Simulation summary

hydroxylated wurtzite ZnO(10-10), with 3.0 terminal OH, 3.0 bridging OH and 3.0 H2O per nm², etch step *Zn + *OH + HF(g) + H2O(g) → *Zn-F + H2O(g) + H2O(g) (HF turning OH into H2O, with H2O as the proton's relay), 1.34 nm² surface cell / transition-state theory on RPBE//r²SCAN+rVV10 (remark: not checked against measurements) / log10 of the rate constant of crossing the barrier in s⁻¹ (from the adsorbed state, 25 °C): 7.0 / log10 of the rate constant of crossing the barrier in s⁻¹ (from the adsorbed state, 250 °C): 9.6 / log10 of the rate constant of crossing the barrier in s⁻¹ (from the adsorbed state, 600 °C): 11.1
2H-WSe2 (P63/mmc) with Ti on 4.17% of the W sites (6.7×10²⁰ cm⁻³), bulk layered crystal, periodic array of neutral dopants, at the undoped r2SCAN+rVV10 lattice, no spin-orbit coupling / TASK on r²SCAN+rVV10 geometries (remark: not checked against measurements; its carriers are neither clearly free nor bound) / magnetic moment per dopant: 1.18 μB / magnetic moment on Ti: 0.27 μB / magnetic moment on Ti's neighbors: -0.03 μB
excess bromine atom in a-Ru₅₀Ta₅₀, in one cell, at the highest saddle of the easiest endless path, with nearby atoms Ru 2.33, Ta 2.39, Ta 2.50, Ru 2.61, Ru 2.71, Ta 2.74, Ta 2.77, Ta 2.85 Å away, without zero-point energy / RPBE on rescaled r²SCAN geometries (remark: not checked against measurements; a most stable site has a host atom moved to another place, and a lower one may have been missed; the chain of hops may not join up in DFT; for H in metallic glasses such barriers are mostly above the measured ones; a learned potential made the glass) / activation energy of diffusion: 2.40 eV
amorphous In-Ga-Zn oxide (In:Ga:Zn = 4:1:1), In atom (bonded to 5 O; 3.44 Å from the defect) at interstitial H (charge +1; as a hydroxyl; nearest metals Zn at 2.3 Å, Ga at 2.5 Å, In at 2.6 Å, In at 3.4 Å and In at 3.4 Å) / DFT-r2SCAN (remark: such values missed their lab check, which had only other elements; a learned potential made the glass; includes a lasting rearrangement of the glass) / quadrupole coupling C_Q of ¹¹⁵In: 247 MHz / field-gradient asymmetry η: 0.04
A-type La₂O₃, substitutional Ge on the La site paired with an interstitial H atom (Ge_La–Hᵢ), C1 geometry, q = +2 / RPBE at r²SCAN's lattice / bond length H-O (at the defect): 0.984 Å / distance H···O (to the nearest acceptor that the defect's H faces): 1.853 Å
4H-SiC, substitutional Be on the C site (BeC), 4H polytype, charge -1, spin 1/2, on the quasi-cubic site of C, about Cs symmetry, nucleus: Si with 4 C at 1.86 to 1.90 Å, 4.81 Å from the atom with the most spin, mean of 2 alike / r²SCAN on HSE06 geometries / net spin on the atom (in its Voronoi cell): 0.005 electrons
SiH₃SiH₂ adsorbate on the Si-terminated (011) surface of IrSi (axis setting b < a < c) precovered with 5.1 F atoms per nm², surface cell area 1.57 nm² / rev-vdW-DF2 (remark: this method missed its lab check on clean surfaces; a bond is so stretched that an adsorbate may be little more than its pieces) / formation energy (against SiH4(g) and H2(g)): -1.93 eV
HfZrO₄ in #7, substitutional W on the Hf site paired with an O interstitial (W_Hf–Oᵢ), polar orthorhombic phase, Hf and Zr in alternate (001) planes, charge +1, spin 1/2, about C1 symmetry, nucleus: O with 1 W at 1.91 Å, 1 O at 1.97 Å, 1 Hf at 2.18 Å and 1 Zr at 2.46 Å, part of the defect, 1.97 Å from the atom with the most spin / DFT-HSE06 (remark: this charge is never the stable one) / isotropic ¹⁷O hyperfine coupling a: -70.1 MHz / axial ¹⁷O hyperfine coupling b (A∥ = a + 2b): -59.8 MHz / net spin on the atom (in its Voronoi cell): 0.358 electrons / net s spin on the atom (in its PAW sphere): 0.011 electrons / net p spin on the atom (in its PAW sphere): 0.313 electrons
the reaction Si(CH3)3(N(C(CH3)(NCH(CH3)2))(CH(CH3)2))* → Si(CH3)2(N(C(CH3)(NCH(CH3)2))(CH(CH3)2))* + CH3* on Co(0001) / optB88-vdW//rev-vdW-DF2 (remark: the same calculation in rev-vdW-DF2 missed its lab check) / activation barrier from the adsorbed reactant: 1.56 eV / energy of the transition state relative to the gas-phase reactant: 0.36 eV
AuSn in #194, NiAs-type, (0001)[21̄1̄0] shear, other stress components relaxed / DFT-r2SCAN / shear modulus (at small strain): 27.6 GPa
O vacancy near the amorphous Al₂O₃/amorphous InGa₃Zn₂O₈ interface, 0.7 angstroms inside the Al₂O₃ (amorphous) from interface 1 / HISS (remark: one site in one model; a metastable level in HSE06; the same calculation in HSE06 missed its lab check) / transition level above valence band of amorphous InGa3Zn2O8 (+1/0): 3.44 eV
wurtzite AlN, substitutional Mn on the Al site (MnAl), charge 0, spin 2, about C3v symmetry, nucleus: Mn with 4 N at 1.91 to 1.99 Å, part of the defect and with the most spin / DFT-HSE06 / net spin on the atom (in its Voronoi cell): 3.779 electrons / net s spin on the atom (in its PAW sphere): 0.023 electrons / net p spin on the atom (in its PAW sphere): 0.052 electrons / net d spin on the atom (in its PAW sphere): 3.617 electrons
Ga-Zn-O in the amorphous phase (Ga:Zn at. ratio 1:1), O atom (bonded to 2 Ga and 1 Zn; 2.78 Å from the defect) at interstitial H (charge -1; as H on metal; nearest metals Ga at 1.6 Å, Zn at 2.1 Å, Ga at 2.9 Å, Zn at 3.0 Å and Zn at 3.3 Å) / HSE06 on r²SCAN geometries (remark: such values missed their lab check; a learned potential made the glass; usually not the lowest form at this charge) / quadrupole coupling C_Q of ¹⁷O: 6.14 MHz
BeSe in #216, tensile axis ∥ [100], all other σ_ij = 0 / DFT-r2SCAN (remark: past the first instability in r2SCAN) / lowest phonon frequency (over a small supercell's wavevectors without the translations, negative if imaginary, at 30% tensile strain): -2.00 THz / lowest phonon frequency (over a small supercell's wavevectors without the translations, negative if imaginary, at 32.5% tensile strain): -3.30 THz / lowest phonon frequency (over a small supercell's wavevectors without the translations, negative if imaginary, at 35% tensile strain): -5.01 THz / lowest phonon frequency (over a small supercell's wavevectors without the translations, negative if imaginary, at 37.5% tensile strain): -6.53 THz / lowest phonon frequency (over a small supercell's wavevectors without the translations, negative if imaginary, at 42.5% tensile strain): -8.62 THz
Ru substituting for Cu at the (112)[1-10] symmetric tilt grain boundary in θ-CuAl2, 1.21 solute atoms per nm² / DFT-PBEsol (remark: not checked against measurements; may include another fault beside the boundary; a lower structure may exist) / segregation energy from the same sort of site in bulk CuAl2 (negative if bound) (most stable site): -0.84 eV
adsorbed C atom on Ti₅Si₃(0001) with mixed Si–Ti termination, most favorable site, 2.1 C atoms nm⁻² / rev-vdW-DF2 / vibrational frequency of C in the fixed host (lowest of three modes): 239 cm⁻¹ / vibrational frequency of C in the fixed host (middle of three modes): 657 cm⁻¹ / vibrational frequency of C in the fixed host (highest of three modes): 756 cm⁻¹